DFT results

| Compound | Space group | Case | Method | Remark | Result | lab value |
|---|---|---|---|---|---|---|
| RbLaIn2Cl6 | R3, No. 146 | - | hybrid DFT (HSE06) | - | Debye temperature from elastic constants 99.22 K | - |
| Mg2BeHgZn2Te6 | C2, No. 5 | sheared by +6.75% between the [100] and [010] axes | hybrid DFT (HSE06) | - | theoretical lowest direct bandgap 1.839 eV | - |
| body-centered tetragonal In | - | +2% [001] uniaxial strain, lateral dimensions fixed | DFT-PBEsol | - | room-temperature resistivity 8.2 μΩ·cm | unstrained In (body-centred tetragonal, I4/mmm): resistivity 8.37 μΩ cm (293 K) |
| CaGe4O9 | C2, No. 5 | biaxial ε_∥ = +0.5%, (010) plane | DFT (LDA) | - | volume 11.7 Å^3/atom | - |
| SrAu2Sn2 | I4/mmm, No. 139 | - | DFT-PBEsol | - | room-temperature resistivity 17.8 μΩ·cm | - |
| Cu2TlAlSe3S | P1, No. 1 | - | DFT-PBEsol | - | v_t (polycrystal) 2.029 km s⁻¹; Debye temperature from elastic constants 241.0 K | - |
| PbMgSnS3 | P3m1, No. 156 | - | HSE03 | - | theoretical energy gap 0.37 eV | - |
| Cu4Bi | I4/m, No. 87 | - | hybrid DFT (HSE06) | without LO-TO splitting | highest phonon wavenumber at q = 0 (without LO–TO splitting) 171 cm-1 | - |